DFT results

hydroxylated ($\bar{1}$11) surface of monoclinic HfO$_{2}$ with 2.3 terminal OH/nm² and 2.3 bridging OH/nm², band of the bend of OH bonded to two Hf (the 3rd highest in wavenumber of 5 such; one mode per cell) at the reacting site after the step O-H* + HfI4 → O-HfI3* + HI, cell area 1.3 nm² | rev-vdW-DF2 (remark: such values missed their lab check in r2SCAN+rVV10; the product may have lower forms) | band position (harmonic approximation) 933 cm-1
H$_{2}$S on θ-TaN(0001) capped by one full layer of NH standing in for the next N layer, molecular adsorption, coverage 1.12 nm⁻² | vdW-DF2 (remark: not checked against measurements; an idealized termination) | adsorption energy, defined as E(adsorbate/surface) − E(surface) − E(free adsorbate) -0.21 eV
low-density amorphous InGaZnO$_{4}$ (4.75 g/cm³), In atom (neighbours O at 2.04, 2.11, 2.13, 2.16 and 2.20 Å; nearest metal In at 3.18 Å), quenched structure 6, no defects | LAK ΔSCF on r²SCAN geometries (remark: not checked against measurements; a learned potential made the glass) | In 3d XPS binding energy shift vs. the mean over In atoms in the defect-free film -0.05 eV
4H-SiC(0001), with one OH on each top Si atom, etch step (*C)3Si(OH) + HCl(g) → (*C)3SiCl + H2O(g) (HCl replacing OH), 0.98 nm² cell | r²SCAN+rVV10 (remark: on the hexagonally stacked one of this polytype's two terraces; the saddle may be that of another motion; charges from the smooth valence density) | Bader charge on the reacting Si in the TS 2.65 e | Bader charge on the reacting O in the TS -1.33 e | Bader charge on the reacting Cl in the TS -0.72 e | Bader charge on the reacting H in the TS 0.66 e
a 4-atom Pt cluster on bare TaC(100), unreacted with the surface | RPBE (remark: the same calculation in r2SCAN+rVV10 missed its lab check) | energy of the heaped or upright form less the flat-lying form -0.18 eV
gaseous Te(tBu)2, name: bis(tert-butyl)tellurium | ωB97M-V//ωB97X-D3(BJ) (remark: not checked against measurements; spin-contaminated) | vertical electron detachment energy of the weakly bound anionic fragment complex 1.89 eV
dissociative attachment process e + SiHFI → I⁻ + SiHF in the gas phase | PBE0-D3(BJ)//ωB97X-D3(BJ) (remark: not checked against measurements) | E$_{th}$ (thermochemical, 0 K) -0.82 eV
the reaction Ru(acac)* → Ru(CH3C(O)CHC(CH2)O)* + H* on Ru(10-15), acac: acetylacetonate | r²SCAN+rVV10//rev-vdW-DF2 (remark: the same calculation in rev-vdW-DF2 missed its lab check) | energy barrier for the surface reaction from the adsorbed initial state 0.30 eV
amorphous Si$_{3}$N$_{4}$ with 4.3×10¹⁴ cm⁻² NH$_{2}$ and 4.3×10¹⁴ cm⁻² NH, reaction N-H* + MoCp2H2 → N-MoH(C5H5)2* + H2 (MoCp2H2 = bis(cyclopentadienyl)dihydridomolybdenum) at a full inhibitor layer of acetylacetone (enol) (bound by Hacac + NH2* → C5H7O2* + NH3; 3.4 per nm²), 1.16 nm² surface unit cell, gas-phase pressure of 10 Pa | transition-state theory on HSE06-D3(BJ)//r²SCAN+rVV10 (remark: not checked against measurements; from a constrained structure, not a true saddle; its edge-sharing tetrahedra may be unusually reactive; its electronic state is in doubt; one patch of a glass that a learned potential made; the slab has a lower form; with estimated vibrations) | log10 of the first-order rate constant for reaction of the adsorbed species, in s⁻¹, at 250 °C -52.1
gaseous RuCpCl(CO)2 | ωB97M-V//PBE0-D3(BJ) | ground-state spin multiplicity 1
an isolated pair of neutral Co and Bi atoms, lowest electronic state found, relative to the separate atoms | scalar-relativistic ωB97M-V (remark: not checked against measurements) | interaction energy ΔE$_{int}$ at 0.35 Å 7954.0 eV | interaction energy ΔE$_{int}$ at 0.4 Å 5450.8 eV | interaction energy ΔE$_{int}$ at 0.45 Å 3862.7 eV | interaction energy ΔE$_{int}$ at 0.5 Å 2790.5 eV | interaction energy ΔE$_{int}$ at 0.6 Å 1486.8 eV | interaction energy ΔE$_{int}$ at 0.7 Å 832.5 eV
Al(N(CH$_{3}$)$_{2}$)F$_{2}$ adsorbed on Al/Ni-terminated NiAl(110) | optB88-vdW//rev-vdW-DF2 (remark: the same calculation in rev-vdW-DF2 missed its lab check on binding energies) | Gibbs free energy change on adsorption (harmonic) at 200 °C and 10 Pa -0.93 eV | Gibbs free energy change on adsorption (harmonic) at 300 °C and 10 Pa -0.64 eV | Gibbs free energy change on adsorption (harmonic) at 400 °C and 10 Pa -0.35 eV
α-cristobalite SiO2(101) with 2.4 OSiMe3 and 2.4 OH per nm², band of the antisymmetric deformation of CH3 bonded to Si (24 modes per cell), 1.6 nm² cell | GGA-PBEsol (remark: such values missed their lab check in r2SCAN+rVV10; one of several forms of this termination) | intensity-weighted ⟨ν̃_harm⟩ 1385 cm-1
reaction 5 TaF5(g) + 37/4 SiHCl3(g) + 37/4 H2(g) → Ta5Si3(s) + 25/4 SiF4(g) + 111/4 HCl(g) | rev-vdW-DF2 (remark: this method missed its lab check, putting depositions too far uphill) | electronic energy change of the reaction, ΔE 11.41 eV | free energy of reaction, ΔG$_{r}$, at 200 °C and a partial pressure of 1 bar for each gas 5.37 eV | free energy of reaction, ΔG$_{r}$, at 300 °C and a partial pressure of 1 bar for each gas 4.11 eV | free energy of reaction, ΔG$_{r}$, at 400 °C and a partial pressure of 1 bar for each gas 2.86 eV
diamond cubic Si in Fd-3m, interstitial Rh, charge -1 | r²SCAN (remark: such values missed their lab check; one k-point can split like atoms by about 0.3 eV; the frozen core may make Si's shifts 10 to 20% too large) | initial-state Si 2p core-level binding-energy shift relative to the perfect crystal, averaged over 3 atoms 2.4 Å from the defect center -0.37 eV | initial-state Si 2p core-level binding-energy shift relative to the perfect crystal, averaged over 3 atoms 2.5 Å from the defect center -0.33 eV | initial-state Si 2p BE shift vs. pristine bulk (one atom, 2.7 Å from defect center) -0.22 eV | initial-state Si 2p core-level binding-energy shift relative to the perfect crystal, averaged over 3 atoms 3.0 Å from the defect center -0.29 eV | initial-state Si 2p core-level binding-energy shift relative to the perfect crystal, averaged over 3 atoms 4.1 Å from the defect center -0.29 eV | initial-state Si 2p BE shift vs. pristine bulk (one atom, 4.3 Å from defect center) -0.26 eV
hexagonal Laves phase ZrOs$_{2}$, DFT-r2SCAN optimised crystal structure | HSE06 + Boltzmann transport with a constant relaxation time (remark: the same calculation in r2SCAN missed its lab check on Hall coefficients for a constant mean free path) | ordinary Hall effect (OHE) coefficient in a weak a-axis magnetic field at 295 K (negative for electrons) 3.81 ×10⁻¹⁰ m³/C | ordinary Hall coefficient R$_{0}$ in the low-field limit (T = 295 K, H ∥ c, negative for electrons) -6.98 ×10⁻¹⁰ m³/C | directionally averaged low-field Hall coefficient R$_{0}$ at T = 295 K 0.216 ×10⁻¹⁰ m³/C
Sr2Rh in Fm-3m, r2SCAN structure | r²SCAN + Boltzmann transport with a constant relaxation time (remark: this method missed its lab check on Hall coefficients for a constant mean free path; the lattice has imaginary phonons at 295 K in one or more functionals) | initial slope dρ_H/dB of the ordinary Hall resistivity at 295 K (negative if electron-like) -2.79 ×10⁻¹⁰ m³/C
cleavage by aqueous H$_{3}$PO$_{4}$ of the Si-O bond of the Si(OH)$_{2}$-O unit in cyclic Si(OH)$_{2}$O(SiH$_{2}$O) (a model cluster for strained SiO$_{2}$), plus 3 explicit H2O, etchant conc. 1 M, proceeding associatively | LC-ωPBE-D3(BJ)/SMD//B3LYP-D4 (remark: this method missed its lab check; the change with temperature is unreliable) | log10 of the Eyring rate constant per bond (s⁻¹) at 80 °C and 1 M etchant 7.4 | log10 of the Eyring rate constant per bond (s⁻¹) at 160 °C and 1 M etchant 6.5
B2 YMg, DFT-r2SCAN optimised crystal structure | r²SCAN with spin–orbit coupling + Boltzmann transport with a constant mean free path (remark: the same calculation in r2SCAN missed its lab check; the mean Hall coefficient's sign depends on the scattering that is assumed) | initial slope dρ_H/dB of the ordinary Hall resistivity at 295 K (negative if electron-like) 1.71 ×10⁻¹⁰ m³/C
shorted capacitor of wurtzite Al0.67Sc0.33N (0001) on Ti-ended TiN(111) and under Ru(0001), 8 cation planes thick, ordered alloy with zigzag chains of the rarer cation, rock-salt TiN and hcp Ru strained to fit the film, abrupt single-domain model, polarized toward the top interface | r²SCAN+rVV10 (remark: not checked against measurements; the bottom electrode is strained by up to 5.6%) | out-of-plane zero-field polarization of the structure at the film center, relative to the layered hexagonal phase 111.7 μC/cm2 | electric displacement D at the film center 114.4 μC/cm2 | out-of-plane strain at the film centre with respect to bulk constrained to the same in-plane lattice 0.7 %
Pd$_{3}$In in Pm$\bar{3}$m, DFT-r2SCAN optimised crystal structure | LAK + Boltzmann transport with a constant relaxation time (remark: the same calculation in r2SCAN missed its lab check on Hall coefficients for a constant mean free path; the mean Hall coefficient's sign depends on the scattering that is assumed) | initial slope dρ_H/dB of the ordinary Hall resistivity at 295 K (negative if electron-like) -1.68 ×10⁻¹⁰ m³/C
hydrogenated amorphous silicon carbon nitride (SiCN:H) with 39 at.% H (model composition Si$_{36}$N$_{22}$C$_{28}$H$_{54}$), reaction Si-H + HCl → Si-Cl + H2 of one molecule with one Si-H bond, at the bond site of the lowest-energy saddle point identified | rev-vdW-DF2 on r²SCAN+rVV10 geometries (remark: barely checked against measurements; the glass is a bond-switching model; probably about 0.2 eV too low, to judge by coupled cluster on molecules) | activation energy E$_{a}$ from the lowest-energy pre-reaction state at the bond 0.15 eV
MgAl$_{2}$O$_{4}$ spinel in Fd$\bar{3}$m, interstitial N (N$_{\mathrm{i}}$) | DD-RSH-CAM (remark: a lower state may be missing; this method missed its lab check on levels) | ZPL (e⁻ capture at q = +1) 5.02 eV | relaxation energy for electron capture in charge state +1 2.08 eV | mean phonon energy of the q → q − 1 electron-capture transition with q = +1 122 meV | lower-bound Huang-Rhys factor for capture of an electron by the defect with charge +1 17.0 | classical nonradiative multiphonon (NMP) barrier for electron capture in charge state +1 1.04 eV | vertical emission energy for radiative electron capture by the +1 state 2.94 eV
Al(NH$_{2}$)⁺ + NH$_{2}$ + 2e⁻ channel in electron ionization of gas-phase Al(NH$_{2}$)$_{2}$ | B2GP-PLYP-D3(BJ)//ωB97X-D3(BJ) (remark: not checked against measurements) | E$_{th}$ (thermochemical, 0 K) 11.00 eV
InP in F$\bar{4}$3m, Te_P at the (110) APB, after a lateral shift from the ideal structure, charge state +1 | PBEsol on r²SCAN geometries (remark: not checked against measurements; the reference site may not be converged) | segregation energy at the site closest to the fault plane (negative = bound) 0.339 eV | segregation energy at the lowest-energy site near the fault (negative = bound) 0.022 eV
RuAl in Pm$\bar{3}$m, substitutional Cu on the Al site (Cu$_{\mathrm{Al}}$), Δμ$_{i}$ ≤ 0 and vacancy E$_{f}$ ≥ 0 as the only bounds on the rich limits, no limits from other compounds | r²SCAN (remark: not checked against measurements) | Cu impurity formation energy in the Ru-rich limit, referenced to bulk Cu 0.95 eV | Cu impurity formation energy in the Al-rich limit, referenced to bulk Cu 2.37 eV
near-interfacial oxygen vacancy in the Al$_{2}$O$_{3}$/Al$_{0.25}$Ga$_{0.75}$N(0001) system, 0.8 Å into the amorphous Al2O3 from interface 1, the Ga face, (0001), of Al0.25Ga0.75N against Al2O3, at a site bonded to 2 Al + 1 Ga, Fermi level at the VBM of Al0.25Ga0.75N, against O2 molecules | HSE (remark: one site in one model; not checked against measurements) | defect formation energy in charge state +1 2.94 eV | defect formation energy in charge state 0 5.26 eV
(110)-oriented rutile TiO$_{2}$ with a bare surface, etch step *OH + *OH → *O + H2O(g) (H2O forming from OH and a neighbouring OH; once the site has reacted with 2 HF), 1.15 nm² surface cell | r²SCAN+rVV10 (remark: sensitive to the slab's thickness) | oxygen-hydrogen distance in the transition-state geometry, for the bond that forms 1.26 Å | r(O-H) at the TS, bond broken 1.23 Å | r‡(O-Ti), shorter of two cleaved bonds 2.11 Å | O–Ti distance at the saddle point, longer of two bonds broken by the reaction 2.66 Å | lower limit of the imaginary vibrational frequency at the transition state 1284 cm-1
MoSi$_{2}$ in I4/mmm, C11b phase, strained along the (110) normal, no lateral cell relaxation | r²SCAN | true tensile stress at 1.2% strain 5.37 GPa | true tensile stress at 3% strain 12.5 GPa | true tensile stress at 6% strain 22.2 GPa | true tensile stress at 9% strain 29.4 GPa
O-terminated TiN(111) (1 ML of O on the sites of the next N layer, with H on one third of the O atoms), surface Ti atom (bonded to 3 O, and to 2 Cl of the adsorbate; 1.0 Å above the adsorbate-free surface's top heavy atom) beside reacted Cl2 (split into 2 × Cl (on Ti)), θ = 1.08 nm⁻² | RPBE ΔSCF on r²SCAN+rVV10 geometries (remark: its lab check passed, but had no case like this; an idealized termination; other products may be lower) | XPS chemical shift of Ti 2p3/2 from the substrate component 1.17 eV
(110)-oriented rutile GeO$_{2}$ with a bare surface, etch step *Ge + *OH + HF(g) → *Ge-F + H2O(g) (HF turning OH into H2O; once the site has reacted with 1 HF), 1.07 nm² surface cell | rev-vdW-DF2//r²SCAN+rVV10 (remark: not checked against measurements; a better way to the gas may need less; sensitive to the slab's thickness) | desorption energy of the gaseous reaction product 1.90 eV
polar orthorhombic (Pca21) ZrO2 with Al on 12.5% of the cation sites and Nb on 12.5% of the cation sites, stress-free, one quasi-random Zr24Al4Nb4O64 cell | r²SCAN+rVV10 | volume per cation site 33.29 Å^3 | average polar distortion amplitude per anion, measured from the fluorite positions 0.206 Å